Cd3S2Te(11-20) surface (P3m1, No. 156), thickness t = 4.3 Å / HSE06 / ionization potential 6.3 eV
CaMg4Ag2 (P42/mnm), neutral Mg vacancy, 28-atom cell / r2SCAN / avg. 1NN radial relaxation around the defect (+ outward, − inward) -0.041 Å / greatest distance moved by any host atom 0.196 Å
TiTaSe4 (C2/m, No. 12) / HSE06 (remark: doubtful: it includes the strain energy of another functional's geometry) / formation energy from the elements -0.8 eV per atom
PtNi2Ga (I-4m2, No. 119), neutral antisite Pt on the Ni sublattice (Pt_Ni) (site 2 of 2), 32-atom supercell, elemental reference states / MS-PBEl (remark: doubtful: it includes the strain energy of another functional's geometry) / energy of formation 0.2 eV
Pt2Au(0001) surface (P-3m1, No. 164), thickness t = 20.9 Å / HSE06 / work function 5.9 eV
V11Ir(001) surface (Immm, No. 71), thickness t = 12.5 Å / vdW-DF-C09 / density of states within about 0.2 eV of the Fermi energy 1.232 states/eV per atom
IrRh5Co8 (C2, No. 5) / HSE06 (remark: doubtful: it includes the strain energy of another functional's geometry) / mixing enthalpy with respect to Imm2 Ir3Co4 and Imm2 Rh3Co4 -4.484 meV per atom
Ca2Cu3Ga(10-10) surface (P6_3/mmc, No. 194), thickness t = 9.2 Å / PBEsol / surface energy 0.8 J m⁻²
Zn3S2Se(110) surface (Cmc2_1, No. 36), thickness t = 7.6 Å / PBEsol+D3(BJ) / calculated direct gap Eg,dir 2.402 eV
HgB2SnO6 (R-3), neutral O vacancy, 40-atom cell, from the pure elements / MACE-MPA-0 (machine-learned potential) / energy of formation 4.9 eV
LaPtPdIn(10-10) surface (P6_3mc, No. 186), thickness t = 4.0 Å / PBEsol+DMFT / largest lasting magnetic moment of any d shell in the paramagnetic regime 0.014 Bohr magnetons / max. d-shell μ_inst 0.718 Bohr magnetons / quasiparticle mass renormalization 1.005
Ca2RuRhO6 (C2/m, No. 12) / PBEsol / density of states within about 0.2 eV of the Fermi energy 0.667 states/eV per atom / degree of spin polarisation around EF -9.67 % / VRH shear modulus G 82.91 GPa / Young's modulus (Voigt–Reuss–Hill average) 214.6 GPa / maximum local spin moment 0.175 Bohr magnetons / νH 0.294
Mn5Co2 (C2/c), (110) surface, 7.9 Å film / SOGGA (remark: doubtful) / total magnetic moment per atom 0.2 μB per atom
IrPdPtAgO6 (R3, No. 146) / r2SCAN / c33 186.2 GPa / c44 31.52 GPa / mixing enthalpy with respect to R3 IrPt2AgO6 and R3 IrPd2AgO6 15.11 meV per atom / νH 0.422 / aggregate compressional wave velocity VP 4.724 km/s / polycrystalline shear wave velocity 1.730 km/s
RbInP (C2/m, No. 12), neutral In vacancy defect (Vac_In), 36-atom supercell, elemental reference states / SevenNet-0 (machine-learned potential) / energy of formation 1.5 eV
VSnS2Se2 (P-3m1, No. 164), Ga substitutional on vanadium (Ga_V), 1 out of 4 / HSE06 (remark: doubtful: it includes the strain energy of another functional's geometry) / substitution energy 2.0 eV